Computed values

Crystal & Symmetry & Theory & Enthalpy of formation [eV per atom] \\
\hline
Be$_6$CuNi & P$\bar{6}$m2, no. 187 & DFT-PBE & -0.16 \\
Tm$_2$Si$_2$O$_7$ (thulium pyrosilicate) & C2/m, no. 12 & DFT-r2SCAN & -3.56 \\
Ba$_2$HPt & P3m1, no. 156 & r2SCAN+rVV10 & -0.60 \\
AsLaZr & P4/nmm, no. 129 & DFT-PBE & -0.99 \\
Dy$_5$PbPd$_2$ & I4/mcm, no. 140 & DFT-r2SCAN & -0.72 \\
CaGe2O5 & Pbam & DFT-r2SCAN & -2.29 \\
K3ScBr6 & R-3 & r2SCAN+rVV10 & -1.97 \\
BLi$_5$O$_8$Si$_2$ & Pc, no. 7 & DFT-r2SCAN & -2.65 \\